Computed values

compound; symmetry; case; method; remark; result
α-quartz GeO2; #152; bromine dopant on an oxygen site; DD-RSH-CAM; "the host's gap may be too wide; this method missed its lab check"; "transition level (-/+) above Ev 6.65 eV; transition level (-/+) below Ec 1.73 eV"
Si2CN4; #41; erbium dopant on a carbon site; HSE; "the carriers may be the host's own; a charge may not be stable; the host's gap may be too narrow; not checked against measurements; 4f levels left out"; "double acceptor level (2-/-) above Ev 4.44 eV; double acceptor level (2-/-) below Ec 1.34 eV"
alpha-TeO2; P41212; Cr on Te's site; DD-RSH-CAM; "less sure for a partly filled d or f shell; a charge may not be stable; the host's gap may be too wide; this method missed its lab check"; double donor level (+/2+) above Ev 0.25 eV
additional Ge atom in organosilicate glass (SiCOH) with a 25% fraction of CH2 bridging groups; -; averaged over the lowest-energy site in each cell; HSE06 on r2SCAN geometries; "not checked against measurements; the glass is a bond-switching model"; "double donor level (+/2+) above Ev 1.60 eV; donor level (0/+) above Ev 2.11 eV"
Ga3AlP4; #215; tungsten dopant on an aluminum site, atomically ordered alloy; HSE; "spin-orbit coupling matters here, and is left out; less sure for a partly filled d or f shell"; "donor level (0/+) above Ev 1.18 eV; donor ionization energy (0/+) 1.11 eV; acceptor ionization energy (-/0) 1.69 eV; acceptor level (-/0) below Ec 0.60 eV"
GaP; -; calcium dopant on a gallium site; r2SCAN with HSE06 band edges; this method missed its lab check; "acceptor ionization energy (-/0) 0.48 eV; acceptor level (-/0) below Ec 1.78 eV"
alpha-Al2O3; #167; tantalum interstitial, N↑ − N↓ equivalent to 2 μB at q = -1 and 1 μB at q = -2, higher-lying local minimum at q = -2; HSE; "one charge is never the lowest (negative U); the spin is unsure"; "double acceptor level (2-/-) above Ev 7.04 eV; double acceptor level (2-/-) below Ec 1.08 eV"
4H-SiC; -; magnesium dopant on a silicon site next to an oxygen interstitial, lowest-energy configuration for each charge state; r²SCAN; not checked against measurements; "double acceptor level (2-/-) above Ev 2.00 eV; pressure dependence of the (-1/-2) level above EV, d(ET − EV)/dP 4 meV/GPa; shift per unit pressure of the (-1/-2) trap depth measured from the conduction band edge, EC − ET -2 meV/GPa"
BN; F-43m; Sc on B's site; r2SCAN with HSE06 band edges + a polaron self-interaction correction; "less sure for a partly filled d or f shell; the host's gap may be too narrow"; "donor level (0/+) above Ev 0.17 eV; donor ionization energy (0/+) 5.62 eV"
GaAlSb2; #115; oxygen interstitial, atomically ordered alloy; r2SCAN+rVV10 with HSE06 band edges; "a lower state may be missing; spin-orbit coupling matters here, and is left out"; "transition level (2-/0) above Ev 0.74 eV; transition level (2-/0) below Ec 0.35 eV"
α-MoTe2; -; barium dopant on a molybdenum site; r2SCAN+rVV10 with HSE06 band edges; "not converged with the cell's size; a charge may not be stable"; "acceptor ionization energy (-/0) 0.34 eV; acceptor level (-/0) below Ec 0.85 eV"
MgZn3Se4; P-43m; interstitial Al, an ordered alloy; G₀W₀@r2SCAN + r2SCAN relaxation energies; "a lower state may be missing; the guest may have taken a host atom's site; an unsure finite-size correction; the host's gap may be too narrow; not converged with the cell's size; not checked against measurements"; transition level (+/3+) above Ev 1.70 eV
Al7BN8; #8; nickel interstitial, atomically ordered alloy; r2SCAN with HSE06 band edges; "a lower state may be missing; less sure for a partly filled d or f shell; a charge may not be stable; an unsure finite-size correction; the host's gap may be too narrow"; "transition level (2+/4+) above Ev 0.05 eV; transition level (2+/4+) below Ec 5.03 eV"
C; Fd-3m; Si on C's site next to a vacancy of C, net spin 2 μB at charge 0 and 1 μB at charge -1; HSE; -; "acceptor ionization energy (-/0) 1.43 eV; acceptor level (-/0) below Ec 3.86 eV"
Mg3CdTe4; #215; germanium dopant on a tellurium site, atomically ordered alloy; G₀W₀@r2SCAN + r2SCAN+rVV10 relaxation energies; "spin-orbit coupling matters here, and is left out; a charge may not be stable; an unsure finite-size correction; the host's gap may be too narrow; not converged with the cell's size; not checked against measurements"; transition level (2+/4+) above Ev 0.49 eV
monolayer penta-PdSe2 (free-standing) containing Nb_Pd; -; -; r2SCAN+rVV10; such values missed their lab check; "donor level (0/+) above Ev 0.20 eV; donor ionization energy (0/+) 1.41 eV; defect level ε(+1/0) with respect to the vacuum level -5.42 eV"
rutile SnO2; P42/mnm; Os on Sn's site, in its lowest form at each charge; HSE; not checked against measurements; "donor level (0/+) above Ev 2.17 eV; pressure dependence of the (+1/0) level above EV, d(ET − EV)/dP 6 meV/GPa; shift per unit pressure of the (+1/0) trap depth measured from the conduction band edge, EC − ET 49 meV/GPa"
Al4Sb3As; #215; carbon dopant on an aluminum site, atomically ordered alloy; HSE; "spin-orbit coupling matters here, and is left out; this method missed its lab check"; "donor level (0/+) above Ev 0.82 eV; donor ionization energy (0/+) 0.60 eV; acceptor ionization energy (-/0) 1.10 eV; acceptor level (-/0) below Ec 0.33 eV"
GaAl3P4; P-43m; Au on Ga's site, an ordered alloy; G₀W₀@r2SCAN + r2SCAN relaxation energies; "spin-orbit coupling matters here, and is left out; less sure for a partly filled d or f shell; not converged with the cell's size; not checked against measurements"; double acceptor level (2-/-) above Ev 1.51 eV
LiNbO3-type LiTaO3; -; bismuth dopant on a tantalum site; HSE; "spin-orbit coupling matters here, and is left out; the host's gap is unsure"; "transition level (2-/0) above Ev 3.03 eV; transition level (2-/0) below Ec 2.40 eV"
cubic CeO2; -; nickel interstitial; r2SCAN with HSE06 band edges; "a lower state may be missing; a charge may not be stable; less sure for a partly filled d or f shell; r2SCAN misplaces the host's 4f levels; the host's gap may be too narrow"; "donor level (0/+) above Ev 3.15 eV; donor ionization energy (0/+) 0.48 eV"
AlAs; -; iron dopant on an aluminum site, lowest-energy configuration for each charge state; HSE; not checked against measurements; "acceptor ionization energy (-/0) 0.81 eV; pressure dependence of the (0/-1) level above EV, d(ET − EV)/dP 15 meV/GPa; shift per unit pressure of the (0/-1) trap depth measured from the conduction band edge, EC − ET -37 meV/GPa"
HfZrO4; #65; platinum dopant on a zirconium site; r2SCAN with HSE06 band edges; "spin-orbit coupling matters here, and is left out; less sure for a partly filled d or f shell; a charge may not be stable; the host's gap may be too narrow"; "acceptor ionization energy (-/0) 3.30 eV; acceptor level (-/0) below Ec 2.00 eV; double acceptor level (2-/-) above Ev 3.50 eV; double acceptor level (2-/-) below Ec 1.80 eV"
S on Sb's site in free-standing monolayer antimonene (buckled honeycomb); -; -; dielectric-dependent range-separated hybrid r2SCAN; such values missed their lab check; "donor level (0/+) above Ev 0.87 eV; donor ionization energy (0/+) 1.66 eV; defect level ε(+1/0) with respect to the vacuum level -4.76 eV; acceptor ionization energy (-/0) 1.89 eV; acceptor level (-/0) below Ec 0.64 eV; defect level ε(0/-1) with respect to the vacuum level -3.74 eV"